Simulation summary

[r²SCAN] F diffusion along the Σ3 (111)[1-10] symmetric tilt grain boundary in bcc Mo (remark: this method missed its lab check): energy barrier for interstitial fluorine migration parallel to [1-10] = 0.81 eV, energy barrier for interstitial fluorine migration parallel to [11-2] = 0.81 eV
[PBEsol] fluorine diffusing along a symmetric Σ3 (111)[1-10] tilt grain boundary in BCC tungsten (remark: the same calculation in r2SCAN missed its lab check): energy barrier for interstitial fluorine migration parallel to [1-10] = 0.66 eV, energy barrier for interstitial fluorine migration parallel to [11-2] = 0.66 eV